DFT results

transition-state theory on rev-vdW-DF2//r²SCAN+rVV10 (no better than guessing on published processes) predicts that the initial uptake of HfCl4 after the inhibitor pyridine (100 Pa; a layer with a one-molecule gap in each cell wherever it stays) on clean Cu(111) surface versus an a-Ta2O5 surface with 4.7 OH groups per nm² (precursor at 10 Pa) (remark: this method missed its lab check on sticking probabilities; first steps on ideal surfaces, not a film's selectivity; one patch of a glass that a learned potential made; the limits are for a further step that takes 1 s or no time; the slab has a lower form; this approach missed its lab check on selectivity; uptake on Cu(111) is rough; uptake on Ta2O5 may be too high) has a lower bound on the base-10 logarithm of the uptake rate on Cu(111) relative to Ta2O5 at 150 °C of -8.8, a lower bound on the base-10 logarithm of the uptake rate on Cu(111) relative to Ta2O5 at 250 °C of -10.2, a lower bound on the base-10 logarithm of the uptake rate on Cu(111) relative to Ta2O5 at 350 °C of -11.1, an upper limit of the common logarithm of the uptake rate on Cu(111) divided by that on Ta2O5, 150 °C of 0.0, an upper limit of the common logarithm of the uptake rate on Cu(111) divided by that on Ta2O5, 250 °C of 0.0 and an upper limit of the common logarithm of the uptake rate on Cu(111) divided by that on Ta2O5, 350 °C of -0.1.